r2SCAN+rVV10 gives Cs2AgHgBr6 (I4/mmm) a net magnetization of 0.00 μB per atom.

r2SCAN+rVV10 predicts that La2BeN2 (I4/mmm) has a net magnetization of 0.00 μB per atom.

r²SCAN gives A-type dipraseodymium trioxide (P-3m1, no. 164) (remark: 4f moments left out) a net magnetization of 0.00 μB per atom.

r²SCAN predicts that permingeatite (Cu$_{3}$SbSe$_{4}$) has a net magnetization of 0.00 μB per atom.

r²SCAN gives MnFeIr4 (P4/mmm) a net magnetization of 0.00 μB per atom.

GGA-PBE predicts that La2YbRu2 (Cmmm) has a net magnetization of 0.00 μB per atom.

r²SCAN gives Lu$_{5}$Si$_{3}$ (P6$_{3}$/mcm, no. 193) a net magnetization of 0.00 μB per atom.

r2SCAN+rVV10 predicts that LiScMg$_{2}$Sn$_{2}$ (P-4m2, no. 115) has a net magnetization of 0.00 μB per atom.

r²SCAN predicts that NaAlS$_{2}$ (I4/mcm, no. 140) has a net magnetization of 0.00 μB per atom.

GGA-PBE predicts that Ni$_{2}$ZrTe$_{2}$ (P-3m1, no. 164) has a net magnetization of 0.00 μB per atom.

r²SCAN gives KLuZn$_{2}$Ge$_{2}$ (P-3m1, no. 164) a net magnetization of 0.00 μB per atom.

r²SCAN predicts that MgCN2 (F222) has a net magnetization of 0.00 μB per atom.